Simulation summary

r2SCAN molecular dynamics predicts that the recoil ejection of MgF4 from the surface of initially bare MgO(100), with O replaced by 2 F at 2.8 per nm² (kick along the outward normal to the group MgF4 as a whole with ligands that it shared with its neighbours, which has 4 F-Mg bonds to the surface and whose Mg is outermost, 1.41 nm² cell at 0 K, one trajectory after a recoil of 17.76 eV) (remark: the fragment may still share charge with the slab where its flight was stopped) has a maximum substrate atom displacement at the moment of MgF4 escape of 0.40 angstrom.